Simulation summary

A 2D form of Si$_2$Te in Cmcm (layer number N = 1) was studied in rVV10, where its electron work function equals 4.10 eV.

Within DFT-HSE06, a (100)-oriented Ir$_8$Pt surface in I4/mmm (4.1 Å thick film) is found to have an electron work function of 4.54 eV.

Within DFT-r2SCAN, a (11$\bar{2}$0)-oriented CsRhSe$_2$ surface in R3m (3.9 Å thick film) is found to have an electron work function of 2.92 eV.

The (001) surface of Hf3CoGe2 in Pnma (10.3 Å film) was studied in r2SCAN+rVV10, where its electron work function equals 4.32 eV.